* MgNb2S4 (Pnnm, orthorhombic), at 300 K: r²SCAN cubic forces at classical thermal displacements percent of harmonic 13, four phonon percent of heat carrying phonons scattering 3, tunnelling percent of conductivity 1
* ordered Mg0.5Zn0.5O (P3m1, trigonal), at 600 K: r²SCAN cubic forces at classical thermal displacements percent of harmonic 27, four phonon percent of heat carrying phonons scattering 19, tunnelling percent of conductivity 10
* Ga4B6O15 (R3), at 300 K: r²SCAN cubic forces at classical thermal displacements percent of harmonic 12, four phonon percent of heat carrying phonons scattering 4, tunnelling percent of conductivity 5
* dolomite CaMg(CO3)2 (R-3), at 300 K: r²SCAN cubic forces at classical thermal displacements percent of harmonic 13, four phonon percent of heat carrying phonons scattering 14, tunnelling percent of conductivity 5
* M'-TbTaO4, at 600 K: r²SCAN cubic forces at classical thermal displacements percent of harmonic 20, four phonon percent of heat carrying phonons scattering 9, tunnelling percent of conductivity 13
* Sm3Au3Bi4 (I-43d, cubic), at 600 K: r2SCAN+rVV10 cubic forces at classical thermal displacements percent of harmonic 28, four phonon percent of heat carrying phonons scattering 8, tunnelling percent of conductivity 21
* NiZrF6 (R-3, rhombohedral), at 300 K: r2SCAN+U cubic forces at classical thermal displacements percent of harmonic 20, four phonon percent of heat carrying phonons scattering 17, tunnelling percent of conductivity 10
* Na2AgP2O7 (C2/c, monoclinic), at 300 K: r²SCAN cubic forces at classical thermal displacements percent of harmonic 14, four phonon percent of heat carrying phonons scattering 25, tunnelling percent of conductivity 24
* ordered TiGe0.25Si1.75 (P-1, triclinic), at 600 K: r²SCAN cubic forces at classical thermal displacements percent of harmonic 20, four phonon percent of heat carrying phonons scattering 10, tunnelling percent of conductivity 12
* Sr4CoNbO8 (Cmmm, orthorhombic), at 300 K: r2SCAN+U cubic forces at classical thermal displacements percent of harmonic 14, four phonon percent of heat carrying phonons scattering 8, tunnelling percent of conductivity 6
* ordered Ga0.25Al1.75O3 (R-3, rhombohedral), at 600 K: r²SCAN cubic forces at classical thermal displacements percent of harmonic 15, four phonon percent of heat carrying phonons scattering 5
* Pd25Ge9 (P-3), at 300 K: r²SCAN cubic forces at classical thermal displacements percent of harmonic 22, four phonon percent of heat carrying phonons scattering 10, tunnelling percent of conductivity 63